First-principles data

Crystal	Case	Method	Bond length Ga-O [Å]	Bond length Ga-C [Å]	Bond length Ga-O (to the surface) [Å]	Height above the adsorbate-free surface's top heavy atom [Å]
α-cristobalite SiO$_{2}$(101) slab with single (Q3) silanols at a coverage of 4.9 nm⁻²	Ga atom (bonded to O and 2 C, and to O of the surface) of intact adsorbed GaMe2(OiPr), 0.61 nm⁻² coverage	r2SCAN+rVV10	1.91	1.95	2.14	1.7